r2SCAN+rVV10 shifted to the HSE06 gap gives triclinic C10H13NO [P1, No. 1] a long-wavelength refractive index of 1.69, an ion-clamped dielectric constant of 2.86, an index of refraction at 589 nm of 1.72, a birefringence Δn at long wavelengths of 0.135, a birefringence Δn at 589 nm of 0.154 and an Abbe number of 31.